First-principles data

Q: What does HSE06 give for Au$_3$Rb$_2$FrSb$_2$ in R$\bar{3}$m?
A: The calculated min. direct gap is 1.59 eV, the bandgap calculated with spin–orbit coupling (SOC) is 1.41 eV and the calculated direct band gap with SOC is 1.57 eV.

Task: estimate the r2SCAN+U shifted to the HSE06 gap result for Co$_3$TeO$_8$ in P6$_3$mc.
Answer: ordinary refractive index at 589 nm 2.44 and refractive index n$_c$ at 589 nm 2.75

Task: estimate the HSE06 result for FeBiO$_4$ in I4$_1$md.
Answer: maximum magnitude of the atomic-sphere moment μ(Fe) 4.04 μB

Task: estimate the r2SCAN result for Rh$_4$La$_2$LiAs$_3$ in P$\bar{4}$m2.
Answer: imaginary part of the interband dielectric function at 3 eV 14 and imaginary part of the interband dielectric function at 5 eV 8.1

Q: What does r2SCAN+rVV10 give for TiPr$_3$Sb$_5$ in P6$_3$/mcm?
A: The Drude plasma frequency is 3.26 eV, the root-mean-square Fermi velocity is 5.44 ×10⁵ m/s, the ρ·λ is 30.8 ×10⁻¹⁶ Ω m², the minimum plasma frequency is 2.08 eV, the highest plasma frequency ω$_p$ in any direction is 4.83 eV and the ρ × λ (best axis) is 16.7 ×10⁻¹⁶ Ω m².

Q: What does r2SCAN give for ScZr2Sn in Cmcm?
A: The colour parameter L* is 78, the CIELAB a* is 2, the CIELAB yellow-blue coordinate b* is 3 and the chroma C* is 4.

Task: estimate the r2SCAN result for Sc5ZnGa3 in P63/mcm.
Answer: minimum Sc–Zn interatomic distance 2.78 Å and minimum Sc–Ga interatomic distance 2.79 Å

Q: What does r2SCAN+U+rVV10 give for MoAgNaBr$_6$ in P$\bar{3}$1c?
A: The electric field gradient V$_{zz}$ at Mo is 13.1 ×10²¹ V/m², the Mo-site field-gradient asymmetry parameter is 0.00, the unsigned quadrupole coupling constant (QCC) of Mo is 6.99 MHz, the highest NQR transition frequency for Mo is 2.10 MHz, the electric field gradient V$_{zz}$ at Br is 28.0 ×10²¹ V/m² and the Br-site field-gradient asymmetry parameter is 0.29.

Task: estimate the r2SCAN+rVV10 result for C$_9$H$_6$BrClS in P2$_1$/c.
Answer: electron effective mass in a direction tilted 4 degrees from the c axis 9.4 m_e, CB effective mass m$_e$* at 4° from the a* direction 15 m_e and electron effective mass along b 21 m_e

Task: estimate the r2SCAN result for scheelite-type sodium perrhenate.
Answer: B/G ratio 2.02, longitudinal sound velocity v$_L$ 3.13 km s⁻¹, v$_t$ 1.71 km s⁻¹, mean sound speed 1.91 km s⁻¹, Debye temperature 237 K and lower limit of lattice thermal conductivity 0.64 W/m-K

Task: estimate the r2SCAN result for CuCo$_4$Ti$_3$ in R$\bar{3}$m.
Answer: worst-axis ρ$_{0λ}$ 18.5 ×10⁻¹⁶ Ω m²

Task: estimate the r2SCAN result for In$_4$Ag$_5$Ba$_2$ in Fmmm.
Answer: small-sphere absorption in water over the 400–700 nm range 19 μm²/μm³ and small-sphere absorption in water over the 700–1350 nm range 4.9 μm²/μm³

Q: What does r2SCAN+U give for CaCr2O6 in C2/m?
A: The density of states effective mass for electrons is 11 m_e, the electron effective density of states (Nc) at room temperature is 9.7e+20 cm⁻³, the energy distance to the next-lowest conduction band with the same spin orientation is 0.00 eV, the effective mass of a hole (m*$_h$) is 3.2 m_e, the m$_h$* (DOS) is 8.7 m_e and the VB effective density of states at room temperature is 6.4e+20 cm⁻³.

Task: estimate the r2SCAN result for SnGa$_2$Au$_4$ in Cmmm.
Answer: average volume per atom 19.5 Å³/atom

Q: What does r2SCAN give for NiCu$_2$GeS$_4$ in C2?
A: The hole mass 8° off the ab-plane normal is 0.88 m_e, the effective hole mass parallel to b is 1.7 m_e and the effective hole mass along a direction 8° from the a axis is 5.2 m_e.

Task: estimate the r2SCAN+rVV10 result for C$_{20}$H$_{10}$F$_4$I$_2$N$_4$ in P$\bar{1}$.
Answer: minimum C–H interatomic distance 1.08 Å, minimum C–F interatomic distance 1.33 Å, minimum C–N interatomic distance 1.33 Å, NN C–C separation 1.39 Å and minimum C–I interatomic distance 2.07 Å

Q: What does r2SCAN+U+rVV10 give for SnMn$_2$Rb$_3$Cl$_9$ in P$\bar{3}$m1?
A: The occupation n_5p per Sn atom is 1.4, the occupation n_3p per Cl atom is 5.7 and the chlorine 3p band centre (filled states only, valence band top at zero) is -2.98 eV.

Task: estimate the r2SCAN result for Zr$_5$Ge$_2$Sb in I4/mcm.
Answer: heat of formation -0.86 eV per atom

Task: estimate the HSE06 result for magnesium tungsten oxide in C2/c.
Answer: calculated band gap 5.16 eV
Experimentally, MgWO4 (wolframite, P2/c) has a band gap of 4.06 eV (direct, optical absorption).

Task: estimate the r2SCAN result for Li$_3$GaB$_2$O$_6$ in P$\bar{1}$.
Answer: single-crystal elastic constant C11 197 GPa, single-crystal elastic constant C12 53.1 GPa, single-crystal elastic constant C13 66.0 GPa, single-crystal elastic constant C22 84.9 GPa, single-crystal elastic constant C23 63.9 GPa and single-crystal elastic constant C33 150 GPa

Task: estimate the r2SCAN+U result for LiCuScF6 in P42nm.
Answer: average atomic basin volume of lithium from Bader analysis 3.0 Å³, average atomic basin volume of copper from Bader analysis 8.8 Å³, average atomic basin volume of scandium from Bader analysis 8.2 Å³ and average atomic basin volume of fluorine from Bader analysis 13.8 Å³

Task: estimate the r2SCAN+rVV10 result for PbSbF$_7$ in P$\bar{1}$.
Answer: bulk modulus 40 GPa

Q: What does r2SCAN give for CuIr in P4/nmm?
A: The calculated band gap is 0.00 eV.

Q: What does r2SCAN give for ZnIrLa$_2$ in P2$_1$/m?
A: The DOS at E$_F$ with SOC is 0.84 per eV per atom and the cohesive energy E$_c$ including the spin-orbit interaction is 4.49 eV per atom.

Task: estimate the GW (G0W0 from r2SCAN) result for ScWN3 in P21/m.
Answer: calculated min. direct gap 2.85 eV, quasiparticle renormalization factor Z at the VBM 0.75, CBM quasiparticle weight Z 0.77, bandgap calculated with spin–orbit coupling (SOC) 2.67 eV and calculated direct band gap with SOC 2.85 eV

Q: What does r2SCAN+U give for BaCu2CdF8 in I422?
A: The calculated min. direct gap is 3.65 eV.

Q: What does r2SCAN give for AgPd$_9$Hf$_2$ in P4/mmm?
A: The DOS(E$_F$) is 0.39 per eV per atom.

Task: estimate the r2SCAN result for LaAu5Ga2Sn in P4/mmm.
Answer: imaginary part of the interband dielectric function at 3 eV 15 and imaginary part of the interband dielectric function at 5 eV 5.6

Task: estimate the r2SCAN result for Ir5CuAl4 in P4/mmm.
Answer: heat of formation -0.82 eV per atom

Task: estimate the r2SCAN+rVV10 result for GaAcS$_3$ in C2/m.
Answer: electron effective mass along b 0.46 m_e, effective mass m$_n$* for electrons 5° away from [10$\bar{1}$] 0.48 m_e and electron effective mass at 25° from the normal to the ab plane 0.67 m_e

Task: estimate the r2SCAN result for ordered Mg$_{0.2}$Zn$_{0.8}$Pt$_3$ in P4/mmm.
Answer: occupation n_5d per Pt atom 9.0, mean energy of the filled platinum 5d states measured from the Fermi level -3.35 eV, occupation n_3d per Zn atom 10 and mean energy of the filled zinc 3d states measured from the Fermi level -7.14 eV

Q: What does r2SCAN give for Pt$_5$Rh$_5$Nb$_2$ in C2/m?
A: The minimum Nb–Rh interatomic distance is 2.67 Å, the minimum Rh–Pt interatomic distance is 2.69 Å, the NN Pt–Pt separation is 2.72 Å and the NN Rh–Rh separation is 2.73 Å.